Within DFT-r2SCAN, an additional Ni atom in organosilicate glass (SiCOH) with a 25% fraction of CH2 bridging groups (charge state q = +1, lowest-energy site per supercell, averaged over supercells) (remark: the glass is a bond-switching model) is found to have a Ni Bader charge of 0.74 e and a spin moment of the whole cell (N↑ − N↓) of 1 μB. Interstitial Ni in ZrSi2 [Cmcm] was studied in DFT-r2SCAN, where its net Bader charge of nickel equals -1.17 e, its Ni site moment, m(Ni) equals 0 μB, its V_rel equals 8.4 Å^3 and its nearest Ni–Si separation equals 2.22 Å. Within DFT-r2SCAN, vacancy-mediated nickel diffusion in ScAl [Pm-3m] (substitutional on the Al site, paired with V_Al) is found to have a QTAIM (Bader) net atomic charge of Ni at the saddle point of -2.47 e, a Ni magnetic moment at the saddle point of 0.01 μB, a relaxation volume at the saddle point of 5.2 Å^3, a d_min(Ni-Al) at the TS of 2.34 Å and a d_min(Ni-Sc) at the TS of 2.77 Å.